Simulation summary

Within DFT (PBEsol), orthorhombic ordered Mo₀.₂₅W₀.₇₅SiGe (Immm) is found to have a volume per atom of 14.1 Å3/atom.

Within r2SCAN meta-GGA, orthorhombic Li₂GeS₃ (Imm2) is found to have a volume per atom of 20.1 Å3/atom.

monoclinic ordered Hf₃Co₂Si₀.₅Ge₂.₅ (Cm) was studied in r2SCAN meta-GGA, where its volume per atom equals 15.7 Å3/atom.

TiVRhGa (F-43m) was studied in MACE-MPA-0 (machine-learned potential), where its volume per atom equals 14.2 Å3/atom.

Within r2SCAN meta-GGA, tetragonal Zr₂NbBi (P4/mmm) is found to have a volume per atom of 22.0 Å3/atom.

Within r2SCAN+D3(BJ)-ATM, defect wurtzite HC₂N₃ is found to have a volume per atom of 5.7 Å3/atom.

Within DFT (PBEsol), monoclinic Cu₃AgCd₂Sn₂Se₈ (C2) is found to have a volume per atom of 24.8 Å3/atom.

Within DFT (PBEsol), hexagonal K₂HfF₆ (P-62m) is found to have a volume per atom of 13.6 Å3/atom.

Within HSE06 hybrid DFT, rhombohedral Ag₃NbSe₃Te (R3m) is found to have a volume per atom of 31.5 Å3/atom.

orthorhombic Mn₄CoNi₃ (Fmm2) was studied in DFT (PBEsol) (remark: not the ground state; doubtful), where its volume per atom equals 10.2 Å3/atom.

rhombohedral ZnHfO₃ (R-3) was studied in SevenNet-0 (machine-learned potential), where its volume per atom equals 11.9 Å3/atom.

tetragonal LaCoNiP₂ (I-4m2) was studied in DFT (PBEsol), where its volume per atom equals 15.5 Å3/atom.

monoclinic B₂S₂O₉ (C2) was studied in rVV10, where its volume per atom equals 10.8 Å3/atom.

Within MACE-MPA-0 (machine-learned potential), TbOCl (P4/nmm) is found to have a volume per atom of 17.2 Å3/atom.

trigonal HfTi₂Te₆ (P-31c) was studied in r2SCAN+D3(BJ), where its volume per atom equals 28.2 Å3/atom.

tetragonal YSi₂TaO₈ (I-4m2) was studied in DFT (PBEsol), where its volume per atom equals 11.0 Å3/atom.